{"compound": "Hf₄Ti₄C₅", "space_group": "#160", "system": "P substitutional on C (PC) (site 3 of 3), substitution level 1/10", "method": "r2SCAN", "substitution energy [eV]": -0.26}
{"compound": "Nb₃B₄", "space_group": "#12", "system": "Cd substitutional on Nb (CdNb) (7-fold site), substitution level 1/15", "method": "PBEsol", "substitution energy [eV]": 3.83}
{"compound": "ordered SnSSe₀.₇₅Te₀.₂₅", "space_group": "#8", "system": "Bi substitutional on Sn (BiSn) (site 3 of 3), substitution level 1/8", "method": "r2SCAN", "substitution energy [eV]": 0.97}
{"compound": "BaLaRu₂Ge₂", "space_group": "#99", "system": "Ni substitutional on Ru (NiRu), substitution level 1/8", "method": "r²SCAN+rVV10", "substitution energy [eV]": 0.26}
{"compound": "MgPb₃Sn₂Te₆", "space_group": "#2", "system": "Sb substitutional on Te (SbTe) (next to 3 Pb and 3 Sn), substitution level 1/18", "method": "GAM", "remark": "doubtful: it includes the strain energy of another functional's geometry", "substitution energy [eV]": 1.18}
{"compound": "MgCd₂O₃", "space_group": "#36", "system": "Ag substitutional on Cd (AgCd), substitution level 1/12", "method": "PBEsol", "substitution energy [eV]": 2.98}
{"compound": "Au₉AgIn₂", "space_group": "#123", "system": "Pd substitutional on Au (PdAu) (site 2 of 4), substitution level 1/18", "method": "r2SCAN", "remark": "doubtful", "substitution energy [eV]": -0.81}
{"compound": "WAl₄", "space_group": "#8", "system": "Sb substitutional on W (SbW) (11-fold site), substitution level 1/6", "method": "LDA", "remark": "doubtful: it includes the strain energy of another functional's geometry", "substitution energy [eV]": 2.48}
{"compound": "ordered MoS₀.₅Se₀.₇₅Te₀.₇₅", "space_group": "#1", "system": "Cl substitutional on Te (ClTe) (site 3 of 3), substitution level 1/6", "method": "r²SCAN+D3(BJ)+SOC", "remark": "doubtful: it includes the strain energy of another functional's geometry", "substitution energy [eV]": 0.03}
{"compound": "ordered In₀.₄Ga₀.₄Al₀.₂As", "space_group": "#119", "system": "Mg substitutional on In (MgIn), substitution level 1/6", "method": "r²SCAN+rVV10", "substitution energy [eV]": 0.18}
{"compound": "Ba5La3S8", "space_group": "R-3m", "system": "Sr substituting for Ba (site 2 of 3), 1 in 10", "method": "r²SCAN+SOC", "remark": "doubtful: it includes the strain energy of another functional's geometry", "substitution energy [eV]": -0.19}
{"compound": "InGaSb2", "space_group": "Pmc21", "system": "Sn substituting for In, 1 in 8", "method": "r2SCAN", "remark": "doubtful", "substitution energy [eV]": 0.82}
{"compound": "L12 NbIr₃", "system": "Zn substitutional on Nb (ZnNb), substitution level 1/8", "method": "HSE06", "remark": "doubtful", "substitution energy [eV]": 2.46}
{"compound": "ferroelectric LiNbO₃", "space_group": "#161", "system": "Pt substitutional on Nb (PtNb), substitution level 1/8", "method": "LDA", "remark": "doubtful: it includes the strain energy of another functional's geometry", "substitution energy [eV]": 9.21}
{"compound": "Y4SiGeS2", "space_group": "I-4m2", "system": "As substituting for Ge, 1 in 4", "method": "PET-MAD-S 1.6 (machine-learned potential)", "substitution energy [eV]": -1.69}
{"compound": "A15 Nb3Al", "space_group": "Pm-3n", "system": "Ni substituting for Al, 1 in 8", "method": "PBEsol", "substitution energy [eV]": 0.46}